Calculated properties

[DFT-HSE06] vacancy-ordered double perovskite Rb₂TiCl₆(111) (space group Fm3̄m, No. 225), 17.7 Å film: ionization potential = 7.66 eV
[DFT-PBEsol] LiGaS₂(100) (space group Pmn2₁, No. 31), 5.7 Å film: ionization potential = 6.14 eV
[DFT-PBEsol] BiS₂(001) (space group C2/m, No. 12), 4.4 Å film: ionization potential = 5.52 eV
[DFT (LDA)] W₄S₃O₅, neutral S vacancy (V_{S}) (site 1 of 2) in a sheet, 36-atom cell (remark: doubtful): ionization potential = 5.48 eV
[DFT-PBEsol] As₄P₃I₃, sheet (remark: doubtful): ionization potential = 5.12 eV
[WC] ordered Mg₀.₅Cd₀.₂₅Zn₀.₂₅O(010) (space group Cm, No. 8), 8.4 Å film: ionization potential = 5.46 eV
[DFT (LDA)] ordered Ga₀.₅Al₀.₅As(010) (space group Cm, No. 8), 4.0 Å film: ionization potential = 5.49 eV
[HSE06@PBE] SiHfO₄(100) (space group P4/nbm, No. 125), 10.1 Å film: ionization potential = 8.81 eV
[DFT-r2SCAN] PaSb₂, (100) film, about 9 Å thick, with P for the outermost Sb: ionization potential = 4.44 eV
[DFT-PBE] rhombohedral In₂O₃(0001), 7.4 Å film: ionization potential = 6.59 eV [experimental value: In2O3 (Ia-3): ionisation energy 8.15 eV]
[DFT-PBEsol] ordered Zr₀.₂₅Hf₀.₇₅O₂(100) (space group Cmmm, No. 65), 10.3 Å film: ionization potential = 6.95 eV
[DFT-PBEsol] ordered Ga₀.₅Al₀.₅N(110) (space group P4/mmm, No. 123), 8.3 Å film: ionization potential = 4.40 eV
[SCAN] rock salt PbSe(001) (space group Fm3̄m, No. 225), 6.2 Å film: ionization potential = 4.60 eV
[HSE06@PBE] LiBeP (space group P4/nmm), (100) surface, 7.2 Å film: ionization potential = 4.71 eV
[DFT-PBE] B1 NaCl(110), 7.9 Å film: ionization potential = 6.35 eV [experimental value: NaCl (Fm-3m): ionisation energy 8.54 eV (photoelectric threshold)]
[HSE06@PBE] Al₄GeO₈(001) (space group C2/m, No. 12), 15.2 Å film: ionization potential = 7.94 eV
[rev-vdW-DF2] Si3N4, (0001) film, about 7 Å thick: ionization potential = 5.91 eV
[DFT-PBEsol] B-Ta₂O₅(001), 5.4 Å film: ionization potential = 7.50 eV
[DFT-PBEsol] LaAsO₃(001) (space group P2₁/m, No. 11), 12.1 Å film: ionization potential = 5.10 eV
[PBE+D3(BJ)] Mo₃SSe₄Te (space group Cm, No. 8), sheet, 2 layers (remark: doubtful): ionization potential = 5.39 eV
[HSE06@PBE] layered hexagonal AlN(0001) (space group P6₃/mmc, No. 194), 8.4 Å film: ionization potential = 6.28 eV [experimental value: AlN (P63mc): ionisation energy 9.5 eV (air-exposed epitaxial film, unchanged after sputter and anneal, synchrotron ARUPS)]
[DFT-PBEsol] alpha-NaS (space group P-62m), (10-10) surface, 17.6 Å film: ionization potential = 3.68 eV
[DFT-PBEsol] NaCuSe(100) (space group P4/nmm, No. 129), 6.0 Å film: ionization potential = 3.52 eV
[DFT-r2SCAN] ordered Ge₀.₅Si₀.₅CrTe₃ (space group R3, No. 146), sheet, 1 layer: ionization potential = 5.08 eV